Simulation summary

When rutile SnO2 in P42/mnm (+1.5% biaxial strain in the (001) plane, other dimensions held) is calculated with PBEsol, the hole mass (harmonic mean over directions) is 1.501 m_e. When tetragonal SnF2 (uniaxial strain ε = +4.5% along [001]) is calculated with PBEsol, the hole mass (harmonic mean over directions) is 1.711 m_e, the energy relative to the unstrained cell is 2.179 meV/atom and the uniaxial stress, positive in tension is 1.126 GPa. We ran r2SCAN on Cu2InGaO4 in P-3m1 (remark: doubtful) and found that its hole mass (harmonic mean over directions) is 3.140 m_e. We ran GFN1-xTB (tight binding) on AlB3N4 in Imm2 (remark: doubtful: it relaxed to a cell whose proportions differ from the given one's by over 8%) and found that its hole mass (harmonic mean over directions) is 1.358 m_e. We ran PW91 on Sr2TiSnO6 in Pmm2 (at a pressure of 5 GPa) (remark: doubtful) and found that its hole mass (harmonic mean over directions) is 1.091 m_e. We ran PBE+D3(BJ) on InTaCl8 in P2 (remark: doubtful) and found that its hole mass (harmonic mean over directions) is 3.605 m_e. We ran revPBE on Al2GeSiO7 in Cm (remark: doubtful) and found that its hole mass (harmonic mean over directions) is 1.905 m_e. When ordered InSe0.5S0.5 in P6_3mc is calculated with PBEsol+D3, the hole mass (harmonic mean over directions) is 0.159 m_e, the shear modulus (Hill average) is 18.06 GPa, the Young's modulus (Hill average) is 46.60 GPa, the elastic constant C11 is 71.72 GPa and the elastic constant C12 is 26.78 GPa. We ran PBEsol on ordered Ta1.5Nb0.5O5 in Pmm2 and found that its hole mass (harmonic mean over directions) is 1.795 m_e. When Mg4As2O9 in P-3 (at a pressure of 8 GPa) is calculated with r2SCAN (remark: doubtful), the hole mass (harmonic mean over directions) is 2.346 m_e. We ran vdW-DF-cx on spinel Y2CdS4 (+1% isotropic strain within the (001) plane) and found that its hole mass (harmonic mean over directions) is 0.581 m_e. We ran r2SCAN on LaYHf2O7 in Imma (+1% isotropic strain within the (100) plane) and found that its hole mass (harmonic mean over directions) is 0.759 m_e.